First-principles data

PBEsol run on Cr2GdSi2 [I4/mmm, tetragonal], (100) slab, 5.7 Å thin film (remark: doubtful) finished: average nearest-neighbor distance = 2.484 Å, separation of the film's two opposite outermost atomic planes = 3.932 Å, smallest interatomic separation = 2.320 Å
PBEsol run on ordered Cs1.5Rb1.5Bi, slab cut parallel to the (11-20) plane, ca. 10 Å thick, outermost cesium exchanged for sodium finished: average nearest-neighbor distance = 3.411 Å, height difference Δz between the highest and lowest atoms = 8.682 Å, distance from a substituted site to the nearest host atom in the film = 3.116 Å
PBEsol run on Al4CuCoRu2 [P4mm, tetragonal], (110) slab, 4.2 Å thin film finished: average nearest-neighbor distance = 2.486 Å, separation of the film's two opposite outermost atomic planes = 2.274 Å, smallest interatomic separation = 2.391 Å
r2SCAN run on Rh5Cu [P4/mmm], (101) surface, 10.4 Å film finished: average nearest-neighbor distance = 2.588 Å, separation of the film's two opposite outermost atomic planes = 9.339 Å, smallest interatomic separation = 2.537 Å
r2SCAN run on Pd4RhTi5 [P4/mmm, tetragonal], (101) slab, 8.4 Å thin film finished: average nearest-neighbor distance = 2.591 Å, separation of the film's two opposite outermost atomic planes = 8.556 Å, smallest interatomic separation = 2.457 Å
r2SCAN run on Mg3Ru2PtSn3 [P-62m], (10-10) surface, 19.4 Å film finished: average nearest-neighbor distance = 2.684 Å, separation of the film's two opposite outermost atomic planes = 17.98 Å, smallest interatomic separation = 2.604 Å
r2SCAN run on GaRh2Mn [Fm-3m, cubic], (110) slab, 8.4 Å thin film finished: average nearest-neighbor distance = 2.567 Å, separation of the film's two opposite outermost atomic planes = 6.545 Å, smallest interatomic separation = 2.522 Å
r2SCAN run on YCa3 [P4/nmm, tetragonal], (110) slab, 8.0 Å thin film finished: average nearest-neighbor distance = 3.658 Å, separation of the film's two opposite outermost atomic planes = 5.577 Å, smallest interatomic separation = 3.267 Å
HSE06+D3 run on Sn2Zr2S7Se [Pm, monoclinic], atomically thin sheet, 2-layer finished: average nearest-neighbor distance = 2.548 Å, height difference Δz between the highest and lowest atoms = 9.223 Å, mean interlayer spacing ⟨d⟩ = 6.165 Å
HSE06 run on SrAgBiSe3 [P21/m], (010) surface, 10.4 Å film finished: average nearest-neighbor distance = 2.736 Å, separation of the film's two opposite outermost atomic planes = 11.68 Å, smallest interatomic separation = 2.538 Å
r2SCAN run on ordered Cd0.25Zn0.75O [I-42m, tetragonal], (100) slab, 4.7 Å thin film finished: average nearest-neighbor distance = 1.890 Å, separation of the film's two opposite outermost atomic planes = 4.230 Å, smallest interatomic separation = 1.819 Å
r2SCAN run on Mo4W2Ta [Cm, monoclinic], (010) slab, 7.9 Å thin film finished: average nearest-neighbor distance = 2.574 Å, separation of the film's two opposite outermost atomic planes = 6.287 Å, smallest interatomic separation = 2.450 Å